DFT results

## manganese scandium oxide (MnSc3O7) (space group No. 4)
r2SCAN+U results
magnetic moment: 0.00 μB per atom

## calcium gadolinium ruthenium oxide (Ca2GdRuO6) (space group No. 7)
r2SCAN results
magnetic moment: 0.00 μB per atom

## Yb(CH3ON)2(HCO2)3 (space group No. 5)
r2SCAN results
magnetic moment: 0.04 μB per atom

## Ra2GdNpO6 (space group Fm-3m)
r2SCAN+U results
magnetic moment: 0.90 μB per atom

## LiNbO3-type FeScO3 (space group R3c)
r2SCAN+U results
magnetic moment: 0.00 μB per atom

## intermetallic Y7Ru2Bi2 (space group No. 44)
r2SCAN results
magnetic moment: 0.00 μB per atom

## intermetallic V4Cr3Fe (space group No. 123)
r2SCAN results
magnetic moment: 0.18 μB per atom

## chromium manganese boride (Cr3MnB4) (space group No. 25)
r2SCAN results
magnetic moment: 0.00 μB per atom

## rubidium uranium selenide (Rb4U3Se10) (space group No. 139)
r2SCAN+rVV10 results
magnetic moment: 0.00 μB per atom

## potassium lithium nickel chloride (K2LiNiCl6) (space group No. 166)
r2SCAN+U results
magnetic moment: 0.10 μB per atom

## Y3In3TiTe8 (space group R-3m)
r2SCAN+rVV10 results
magnetic moment: 0.01 μB per atom

## thallium cerium iodide (TlCeI4) (space group No. 12)
r2SCAN+rVV10 results
magnetic moment: 0.17 μB per atom